Simulation summary

IrAl5 (R-3c, #167), under biaxial strain of -0.8% in the (0001) plane / PET-OMat-S (machine-learned potential) / E_strain: 1.198 meV atom⁻¹ / ⟨σ∥⟩ (tension positive): -1.568 GPa
TaMoCo4Ni2 (Amm2, #38), under biaxial strain of +0.8% in the (010) plane / EAM (force field) / E_strain: 0.900 meV atom⁻¹ / ⟨σ∥⟩ (tension positive): 1.499 GPa
wurtzite SiGe (P6_3mc, #186), under biaxial strain of +1.2% in the (11-20) plane / PET-OMAD-S (machine-learned potential) / E_strain: 3.288 meV atom⁻¹ / ⟨σ∥⟩ (tension positive): 2.001 GPa
Janus SnSSe (P3m1), -0.75% biaxial strain in the (0001) plane / PBE+D3(BJ) / E_strain: 1.142 meV atom⁻¹ / ⟨σ∥⟩ (tension positive): -1.000 GPa
PbFe2TiO6 (R3, #146), under biaxial strain of +1% in the (0001) plane / SevenNet-l3i5 (machine-learned potential) / E_strain: 2.133 meV atom⁻¹ / ⟨σ∥⟩ (tension positive): 2.843 GPa
monoclinic CoGe (C2/m, #12), ε_biax = -2.4% in the (001) plane, all other strains zero / PET-OMat-S (machine-learned potential) / E_strain: 18.09 meV atom⁻¹ / ⟨σ∥⟩ (tension positive): -9.631 GPa
H2HgSnO4 (Pmc2_1, #26), under biaxial strain of -1% in the (001) plane / r²SCAN / E_strain: 1.341 meV atom⁻¹ / ⟨σ∥⟩ (tension positive): -1.641 GPa
beta-cristobalite SiO2 (I-42d, #122), ε_biax = +1% in the (001) plane, all other strains zero / GGA-PBE / E_strain: 0.124 meV atom⁻¹ / ⟨σ∥⟩ (tension positive): 0.489 GPa
sinoite (Si2N2O), under biaxial strain of -2.4% in the (010) plane / GGA-PBE / E_strain: 14.60 meV atom⁻¹ / ⟨σ∥⟩ (tension positive): -7.581 GPa
NaLiTaNbO6 (R3, #146), ε_biax = +3% in the (11-20) plane, all other strains zero / revPBE / E_strain: 12.94 meV atom⁻¹ / ⟨σ∥⟩ (tension positive): 5.128 GPa
WTiMo2Te8 (Cm), +1.5% biaxial strain in the (100) plane, other dimensions held / rev-vdW-DF2 (remark: doubtful) / E_strain: 4.588 meV atom⁻¹
SrTl (Pm-3m, #221), under biaxial strain of +1.2% in the (001) plane / MACE-MPA-0 (machine-learned potential) / E_strain: 1.548 meV atom⁻¹ / ⟨σ∥⟩ (tension positive): 0.589 GPa
cubic BaFeO3 (Pm-3m), +1% biaxial strain in the (001) plane, other dimensions held / MACE-MPA-0 (machine-learned potential) / E_strain: 2.311 meV atom⁻¹ / ⟨σ∥⟩ (tension positive): 2.754 GPa
CSi9 (I-4, #82), shear strain of +3% between the [100] and [001] directions / GFN1-xTB (tight binding) / E_strain: 3.786 meV atom⁻¹ / tangential stress: 2.099 GPa
LiBiTi2O6 (Pmm2), +2.4% uniaxial strain along [100] / GGA-PBE / E_strain: 2.327 meV atom⁻¹ / applied uniaxial stress (σ > 0 for tension): 2.283 GPa
Sc2InGaO6 (R3, #146), shear strain of +1.5% between the [0001] and [11-20] directions / MACE-MPA-0 (machine-learned potential) / E_strain: 0.572 meV atom⁻¹ / tangential stress: 1.039 GPa
ferroelectric LiTaO3 (R3c, #161), +1.6% uniaxial deformation along [0001], cell otherwise fixed / r2SCAN+SOC / E_strain: 2.355 meV atom⁻¹ / applied uniaxial stress (σ > 0 for tension): 4.451 GPa
monoclinic Sr2ZnWO6, -1.5% [010] uniaxial strain / GGA-PBEsol / E_strain: 1.495 meV atom⁻¹ / applied uniaxial stress (σ > 0 for tension): -2.438 GPa
wurtzite CdO (P63mc), +2% biaxial strain in the (0001) plane / WC / E_strain: 2.376 meV atom⁻¹ / ⟨σ∥⟩ (tension positive): 0.773 GPa
TaW3Mo2 (Cm, #8), -2% [010] uniaxial strain / CHGNet 0.3.0 (machine-learned potential) / E_strain: 2.408 meV atom⁻¹ / applied uniaxial stress (σ > 0 for tension): -2.433 GPa
CoNi2Si6 (Immm, #71), -2% [010] uniaxial strain / PET-MAD-S 1.6 (machine-learned potential) / E_strain: 2.925 meV atom⁻¹ / applied uniaxial stress (σ > 0 for tension): -3.808 GPa
Bi2Te2Se (R-3m), -1.5% biaxial strain in the (0001) plane / GFN1-xTB (tight binding) / E_strain: 1.978 meV atom⁻¹ / ⟨σ∥⟩ (tension positive): -0.750 GPa
sodalite-type Ca4Al6O13, under biaxial strain of -3% in the (001) plane / rigid-ion Morse (force field) / E_strain: 7.956 meV atom⁻¹ / ⟨σ∥⟩ (tension positive): -2.954 GPa
Zr3CN2 (P-3m1, #164), under biaxial strain of +0.75% in the (11-20) plane / PET-OMat-S (machine-learned potential) / E_strain: 1.945 meV atom⁻¹ / ⟨σ∥⟩ (tension positive): 3.331 GPa
SnGe3 (P6_3mc, #186), -3% [0001] uniaxial strain / GFN1-xTB (tight binding) / E_strain: 7.083 meV atom⁻¹ / applied uniaxial stress (σ > 0 for tension): -2.826 GPa
CuAu-ordered Ga2AsSb (P-4m2, #115), under biaxial strain of +2.4% in the (001) plane / MACE-MPA-0 (machine-learned potential) / E_strain: 6.308 meV atom⁻¹ / ⟨σ∥⟩ (tension positive): 1.532 GPa
Si3Ge5 (P-43m, #215), under biaxial strain of -1% in the (001) plane / GFN1-xTB (tight binding) / E_strain: 1.614 meV atom⁻¹ / ⟨σ∥⟩ (tension positive): -1.137 GPa
tetragonal PbTiO3 (P4mm, #99), under biaxial strain of -1% in the (110) plane / PET-OMat-S (machine-learned potential) (remark: doubtful: it relaxed to a cell whose proportions differ from the given one's by over 8%) / E_strain: 1.383 meV atom⁻¹ / ⟨σ∥⟩ (tension positive): -1.615 GPa
Cd2STe (Cm, #8), ε_biax = +3% in the (010) plane, all other strains zero / PET-OMAD-S+D3(BJ) (machine-learned potential) / E_strain: 17.56 meV atom⁻¹ / ⟨σ∥⟩ (tension positive): 3.112 GPa
K2NiF4-type Sr2HfO4, under biaxial strain of -1.6% in the (100) plane / MACE-MPA-0 (machine-learned potential) / E_strain: 7.294 meV atom⁻¹ / ⟨σ∥⟩ (tension positive): -4.856 GPa
ScInN2 (P4/mmm, #123), +1% [110] uniaxial strain / DFT-LDA / E_strain: 1.009 meV atom⁻¹ / applied uniaxial stress (σ > 0 for tension): 2.725 GPa
HfTi3O8 (C222, #21), under biaxial strain of +3% in the (100) plane / CHGNet 0.3.0 (machine-learned potential) / E_strain: 11.31 meV atom⁻¹ / ⟨σ∥⟩ (tension positive): 5.043 GPa